At the DD-PBE0 on HSE06 geometries level, ruthenium at an interstitial site (Ru_{i}) in monoclinic HfO2 (space group P2_1/c) (q = -1, S = 1/2, approximately C1 symmetry) (remark: this charge is never the stable one) shows a net spin magnetization summed over all Hf sites of -0.01 electrons, a net spin magnetization summed over all O sites of 0.17 electrons and a net spin magnetization summed over all Ru sites of 0.84 electrons.
According to TASK on r2SCAN geometries, F-43m 3C-SiC with Sb impurities filling 3.7% of the C sites (N_Sb = 1.8×10²¹ cm⁻³) (periodically repeated neutral dopants, lattice constants fixed at the undoped r2SCAN values, no SOC) (remark: not checked against measurements) has a n/N_D of 1.
According to r2SCAN on r2SCAN+rVV10 geometries, intact adsorbed GaMe3 on hydroxylated (0001) surface of α-Al2O3 with a bridging OH density of 15.3 nm⁻² (adsorbed at a surface density of 0.73 × 10¹⁴ per cm²) has a ΔE_vac relative to the adsorbate-free surface of 0.52 eV.
According to transition-state theory on rev-vdW-DF2//r2SCAN+rVV10, the reaction [C3H7O]* + HfCp(NMe2)3 → NMe2* + [C3H7O]Hf(C5H5)(NMe2)2 (HfCp(NMe2)3 = (cyclopentadienyl)tris(dimethylamido)hafnium) at a full inhibitor layer of isopropanol (bound by iPrOH → C3H7O* + ½ H2; 3.8 per nm²) on bare (0001) face of ruthenium (1.57 nm² slab cell, gas phase at 10 Pa) (remark: not checked against measurements; an unconfirmed saddle; with estimated vibrations) has a log10 of the rate constant from the adsorbed state in s⁻¹ at 250 °C of -7.6.
At the PBEsol level, two layers of pseudomorphic Rh on Ir(111) (remark: the added element's arrangement is assumed) shows an electron work function of 5.28 eV.
At the HSE06 level, a substitutional palladium impurity at the silicon site (PdSi) in low quartz (SiO2) (lowest formation energy configuration for each q) (remark: the spin is unsure; not checked against measurements) shows a V_rel (q = 0) of 4.6 Å^3.
According to r2SCAN, a substitutional nitrogen dopant (NSi) in diamond cubic Si (space group Fd-3m) (defect charge -1, N relaxes away from the ideal site) has a N self-force constant along the softest principal axis of 4.5 eV/Å², a middle eigenvalue of the on-site force-constant matrix of N of 19.8 eV/Å² and a largest eigenvalue of the on-site force-constant matrix of N of 19.8 eV/Å².
At the scalar-relativistic r2SCAN level, a pair of neutral H and P atoms in vacuum (lowest state found, E_int/V_nn, with V_nn the nuclear repulsion energy) (remark: not checked against measurements) shows a screening function of the repulsive pair potential at 0.05 Å of 0.726, a screening function of the repulsive pair potential at 0.07 Å of 0.654, a screening function of the repulsive pair potential at 0.1 Å of 0.564, a screening function of the repulsive pair potential at 0.125 Å of 0.499, a screening function of the repulsive pair potential at 0.15 Å of 0.442 and a screening function of the repulsive pair potential at 0.2 Å of 0.354.
According to r2SCAN+rVV10, polar orthorhombic (Pca21) HfO2 with Y on 6.25% of the cation sites and compensating vacancies on 1.56% of the O sites ((111) film at -1% biaxial strain, one quasi-random Hf30Y2O63 cell) has a mean net Bader charge of Y of 2.23 e, a mean net Bader charge of Hf of 2.72 e and a mean net Bader charge of O of -1.37 e.
At the r2SCAN level, an O atom (bonded to 1 In and 2 Ga; 3.53 Å from the defect) at interstitial H (charge +1; as a hydroxyl; nearest metals Ga at 2.5 Å, Zn at 2.5 Å, Zn at 2.9 Å, In at 3.1 Å and In at 3.4 Å) in amorphous InGaZnO4 of low density (5.24 g/cm³) (remark: such values missed their lab check; a learned potential made the glass) shows a NQCC C_Q for ¹⁷O of 6.42 MHz and an EFG tensor asymmetry of 0.23.
At the PBEsol level, the band of the antisymmetric N-H stretch of weakly hydrogen-bonded NH2 bonded to Si (5 modes per cell) at the reacting site after the step N-H* + MoCl5 → N-MoCl4* + HCl on (0001) surface of β-Si3N4 bearing 6.0 NH2 and 6.0 NH per square nanometer (computational cell 1.5 nm² in area) (remark: not checked against measurements; the product may have lower forms) shows an out-of-plane IR intensity per cell of 41 km/mol.
At the r2SCAN+rVV10 level, SiH4 on unpassivated, bare Pd(111) (coverage 0.95 per nm², reacted: split into SiH (on Pd) and 3 × H (on Pd), 3 Si-H bonds opened) shows a nonlocal dispersion contribution to the adsorption energy of -0.32 eV.